First-principles data

We ran DFT (PBE) on Fe2NaF6 (C2/m, #12) and found that its net spin moment is 0.0 μ_B/atom.

When LiCr2F6 (P-31c) is calculated with DFT (PBE), the net spin moment is 0.8 μ_B/atom.

When TaOsIr (Pnma) is calculated with DFT (PBE), the net spin moment is 0.0 μ_B/atom.

When Sc2CO (I41/amd) is calculated with DFT (r2SCAN), the net spin moment is 0.0 μ_B/atom.

When In2Ca2S5 (P-3m1, #164) is calculated with r2SCAN+rVV10, the net spin moment is 0.0 μ_B/atom.

When MnLiPO4 (Cc, #9) is calculated with r2SCAN+U, the net spin moment is 0.0 μ_B/atom.

We ran r2SCAN+rVV10 on BiRaO2I (I4_1/amd, #141) and found that its net spin moment is 0.0 μ_B/atom.

We ran DFT (r2SCAN) on Ni3V2MgSb3 (Imm2, #44) and found that its net spin moment is 0.0 μ_B/atom.

We ran DFT (PBE) on SnAg2Mg (Pmmn, #59) and found that its net spin moment is 0.0 μ_B/atom.

When delafossite CrAgO2 (R-3m, #166) is calculated with r2SCAN+U, the net spin moment is 0.0 μ_B/atom.

When LiIr(SO4)2 (C2/m) is calculated with DFT (r2SCAN), the net spin moment is 0.0 μ_B/atom.

When Mn2Li3Sb3O12 (P1, #1) is calculated with r2SCAN+U (remark: the magnetic order is undecided), the net spin moment is 0.1 μ_B/atom.

We ran DFT (PBEsol) on Pd2RhH5 (I-4m2, #119) and found that its net spin moment is 0.0 μ_B/atom.

We ran DFT (r2SCAN) on BaLi4I5 (P4/nmm, #129) and found that its net spin moment is 0.1 μ_B/atom.

We ran DFT (r2SCAN) on AgRbF5 (P2_1, #4) and found that its net spin moment is 0.0 μ_B/atom.

We ran r2SCAN+U on Mn4F11 (P-1) and found that its net spin moment is 0.0 μ_B/atom.